Computed values

C3H7N4Cl in C2/c
functional: r2SCAN+rVV10
electron occupation of the 2p subshell per carbon atom: 2.7
centroid of the occupied C 2p PDOS (E_VBM = 0): -5.02 eV
electron occupation of the 1s subshell per hydrogen atom: 0.6
centroid of the occupied H 1s PDOS (E_VBM = 0): -6.62 eV
electron occupation of the 2p subshell per nitrogen atom: 3.4
centroid of the occupied N 2p PDOS (E_VBM = 0): -5.23 eV

Ba₃La₂YTe₆ (barium lanthanum yttrium telluride) in C2/m
functional: r2SCAN+rVV10
mean Bader atomic volume of barium: 29.3 Å^3
mean Bader atomic volume of lanthanum: 25.1 Å^3
mean Bader atomic volume of yttrium: 17.9 Å^3
mean Bader atomic volume of tellurium: 47.4 Å^3